Simulation summary

short-circuited Rh(111)/HfO2(111)/Rh(111) capacitor with the film in the ferroelectric Pca2_1 phase, 6 cation monolayers, single-domain state, abrupt contacts to face-centred cubic Rh strained onto the film, P defined relative to centrosymmetric cubic fluorite by PBEsol on r2SCAN+rVV10 geometries (remark: the same calculation in HSE06 missed its lab check) -> electron barrier Φe at the interface with negative bound polarization charge 2.05 eV, electron Schottky barrier height with polarization pointing toward the interface 2.16 eV, p-type Schottky barrier with polarisation pointing away from the interface 2.31 eV, p-type Schottky barrier with polarisation pointing towards the interface 2.20 eV
rutile TiO2 with 1 Ti replaced by Ta and 1 O by N in a supercell of 16 formula units, lowest in energy of the arrangements tried, relaxed to σij = 0, Cm space group, indexed on the ideal rutile cell with a ≤ b by r2SCAN+rVV10 (remark: not checked against measurements; functionals disagree on how polar it is; the cell is polar, so this may be a frozen ferroelectric's response; undoped rutile TiO2 comes out much too soft; includes local shifts around the defects) -> ionic contribution to the polarization based on formal charges 4.3 μC/cm²
YAl3N4 (No. 8), substitutional Ga on the Y site, atomically ordered alloy by DFT-HSE06 -> lowest charge state that is stable 0.00 e
SrHfO3 (perovskite, 8 f.u. cell, 6 Ba in place of Sr), one stress-free quasi-random supercell, space group: P2/m, pseudocubic axes: a ≤ b ≤ c, single domain, temperature: 0 K, strain: fixed by r2SCAN+rVV10 with PBEsol's Born charges and ε∞ (remark: not checked against measurements; its symmetry isn't settled) -> ΔD/(ε0 ΔE) along b between E = ±1 MV/cm 38.7, induced dielectric polarization P_ind (E ∥ b, 1 MV/cm) 3.34 μC/cm², b-axis energy storage density (ESD) at 1 MV/cm 1.66 J/cm³
amorphous indium zinc oxide with an atomic In:Zn ratio of 5:1, In atom (bonded to 5 O; 3.65 Å from the defect) at an O vacancy holding one H (charge +1; as H on metal; the missing O was bonded to 4 In; nearest metals In at 2.0 Å, In at 2.2 Å, In at 2.8 Å, In at 3.0 Å and In at 3.6 Å) by LAK on r2SCAN geometries (remark: such values missed their lab check, which had only other elements; a learned potential made the glass) -> indium-115 quadrupolar coupling C_Q 198 MHz
step Si2H6* + F* → SiH3SiH2* + HF* on NbSi2(10-12) with Si termination by optB88-vdW//rev-vdW-DF2 (remark: not checked against measurements) -> ΔE_rxn (species adsorbed separately) 0.76 eV
SiOCH, modeled as methylated amorphous SiO2 with 2.8 Si-CH3 and 1.4 OH per nm², reaction O-H* + RuCpEt(CO)2 → O-Ru(C5H5)(CO)2* + C2H6 (RuCpEt(CO)2 = dicarbonyl(cyclopentadienyl)(ethyl)ruthenium) at a full inhibitor layer of bis(dimethylamino)dimethylsilane (bound by SiMe2(NMe2)2 + H* → SiC4H12N* + C2H7N; 0.7 per nm²), at a gas pressure of 10 Pa, in a 1.45 nm² simulation cell by transition-state theory on r2SCAN+rVV10 (remark: not checked against measurements; an unconfirmed saddle; one patch of a glass that a learned potential made; the separated products may be too high; the slab may have a lower form; with estimated vibrations) -> log10 of the net rate per site in s⁻¹ at 150 °C, ignoring competing reactions -20.9, log10 of the net rate per site in s⁻¹ at 250 °C, ignoring competing reactions -17.2, log10 of the net rate per site in s⁻¹ at 350 °C, ignoring competing reactions -14.6
wz-AlN with a cation-site Gd concentration of 33.3%, ε = 0% (biaxial), (0001) film, Al32Gd16N48 SQS supercell, collective wurtzite-to-wurtzite inversion via the layered-hexagonal geometry by DFT (LDA) -> spontaneous polarisation along c, taken as half the switched charge 108.8 μC/cm²
loss of one F atom from adsorbed CH3F to the Co/Si-terminated CoSi(100) surface, leaving CH3* and F* by rev-vdW-DF2 (remark: not checked against measurements) -> ΔE_rxn (species adsorbed separately) -1.73 eV
monoclinic ZrO2 (No. 14), complex formed by substitutional F on the O site and an O vacancy, defect charge -1, O sites with CN = 4 (host O–Zr 2.15–2.27 Å) and CN = 3 (host O–Zr 2.05–2.16 Å) by DFT-r2SCAN -> Zr Bader charge (one atom, 3.0 Å from the defect center) 2.66 e, O Bader charge (one atom, 3.0 Å from the defect center) -1.30 e, O Bader charge (one atom, 3.2 Å from the defect center) -1.37 e, O Bader charge (one atom, 3.3 Å from the defect center) -1.31 e, Zr Bader charge (one atom, 3.5 Å from the defect center) 2.65 e, Zr Bader charge (one atom, 3.7 Å from the defect center) 2.33 e
non-crystalline ZrO2 layer over a non-crystalline SiO2 underlayer, O atom (bonded to 4 Zr at 2.14 to 2.34 Å; 2.2 Å into the amorphous ZrO2 from the interface) in a stack by PBEsol ΔSCF on HSE06 geometries (remark: atoms' shifts narrowly missed their lab check; one small model of the interface) -> O 1s chemical shift from the average binding energy in the bulk-like region of the amorphous ZrO2 -0.04 eV, O 1s BE shift due to initial-state effects, relative to the average BE inside the a-ZrO2 layer -0.02 eV, final-state screening component of the O 1s XPS shift from the mean line in the bulk-like region of the amorphous ZrO2 -0.02 eV
corundum (Al2O3), complex formed by substitutional Cl on the O site and an Al vacancy, charge +1, spin 1/2, about C1 symmetry, nucleus: Al with 6 O at 1.81 to 2.01 Å, 1.92 Å from the atom with the most spin by DFT-HSE06 (remark: the ground state is unsure) -> e²qQ/h of ²⁷Al -4.90 MHz, asymmetry parameter η 0.82, local spin population from Voronoi analysis -0.005 electrons, Ns↑ − Ns↓ in the atom's PAW sphere -0.002 electrons, p-orbital spin population in the atom's PAW sphere -0.003 electrons, d-projected spin magnetization within the atom's PAW sphere -0.001 electrons
isolated neutral I–Ir atom pair, for the lowest-energy unrestricted determinant found by scalar-relativistic r2SCAN -> ⟨S²⟩ at 1.5 Å 2.01, ⟨S²⟩ at 1.6 Å 2.02, ⟨S²⟩ at 1.8 Å 2.02, ⟨S²⟩ at 2 Å 2.02, ⟨S²⟩ at 2.2 Å 2.02
Ta at the Σ7(321)[-111] symmetric tilt GB in bcc Mo, dopant on Mo site, 1.08 dopant atoms/nm² by r2SCAN + Landauer transport (remark: this method missed its lab check on pure metals' clean boundaries; may not be converged) -> solute-induced increase in specific grain boundary resistance 0.032 fΩ m², resistance-area product 0.798 fΩ m², average reflection probability R 48.8 %, ballistic Landauer conductance per unit area 0.6107 ×10¹⁵ S/m²
C_Se point defect in unsupported puckered 2D SnSe by rev-vdW-DF2 (remark: one charge is never the lowest in HSE06 (negative U); its spin or shape changed in this method; such values missed their lab check) -> (0/-1) charge transition level above the VBM 0.46 eV, (0/-1) charge transition level below the CBM 0.55 eV, vacuum-aligned ε(0/-1) -4.07 eV
gas-phase dissociation GaH2(NMe2) → GaH(NMe2) + H by CCSD(T)//ωB97X-D3(BJ) (remark: not checked against measurements) -> dissociation energy at 0 K 3.51 eV